First-principles data

Y8Sn3Te4S (R-3m) by r2SCAN+rVV10 => Bader partial charge averaged over Y sites 1.69 e, Bader partial charge averaged over Sn sites -2.02 e, Bader partial charge averaged over Te sites -1.46 e, Bader partial charge averaged over S sites -1.62 e
ZnIn6Ga3 (P21/c) by r²SCAN => Bader partial charge averaged over Zn sites -0.18 e, Bader partial charge averaged over In sites 0.13 e, Bader partial charge averaged over Ga sites -0.20 e
RbKSeO3 (P-3m1) by r²SCAN => Bader partial charge averaged over Rb sites 0.86 e, Bader partial charge averaged over K sites 0.87 e, Bader partial charge averaged over Se sites 1.93 e, Bader partial charge averaged over O sites -1.22 e
Li2SrI4 (C2/m) by r2SCAN+rVV10 => Bader partial charge averaged over Li sites 0.90 e, Bader partial charge averaged over Sr sites 1.55 e, Bader partial charge averaged over I sites -0.84 e
Ta3W(PO4)6 (R3) by r2SCAN+U => Bader partial charge averaged over Ta sites 3.18 e, Bader partial charge averaged over W sites 2.25 e, Bader partial charge averaged over P sites 3.92 e, Bader partial charge averaged over O sites -1.47 e
Ta5Nb6Pd (Immm) by r²SCAN => Bader partial charge averaged over Ta sites -0.07 e, Bader partial charge averaged over Nb sites 0.27 e, Bader partial charge averaged over Pd sites -1.29 e
K2HgS2 (Pbcm) by r2SCAN+rVV10 => Bader partial charge averaged over K sites 0.81 e, Bader partial charge averaged over Hg sites 0.39 e, Bader partial charge averaged over S sites -1.01 e
SO2F2 (P41212) by r2SCAN+rVV10 => Bader partial charge averaged over S sites 4.07 e, Bader partial charge averaged over O sites -1.33 e, Bader partial charge averaged over F sites -0.71 e
MnCu5Au4 (C2/m) by r²SCAN => Bader partial charge averaged over Mn sites 0.95 e, Bader partial charge averaged over Cu sites 0.23 e, Bader partial charge averaged over Au sites -0.52 e
Mg8Rh4B (Fd-3m) by r²SCAN => Bader partial charge averaged over Mg sites 1.49 e, Bader partial charge averaged over Rh sites -2.99 e, Bader partial charge averaged over B sites 0.06 e
KAgHgBr6 (P1) by r2SCAN+rVV10 => Bader partial charge averaged over K sites 0.87 e, Bader partial charge averaged over Ag sites 0.51 e, Bader partial charge averaged over Hg sites 0.71 e, Bader partial charge averaged over Br sites -0.35 e
La2O2Se (I4/mmm) by r²SCAN => Bader partial charge averaged over La sites 2.04 e, Bader partial charge averaged over O sites -1.34 e, Bader partial charge averaged over Se sites -1.39 e